interstitially dissolved B at the [1-10] symmetric tilt Σ3 (112) grain boundary in CsCl-type NiAl, Γ = 1/0.80 atoms/nm²
functional: PBEsol
remark: not checked against measurements
energy of the solute at its most stable segregation site minus that at an interstitial site in bulk NiAl: -1.82 eV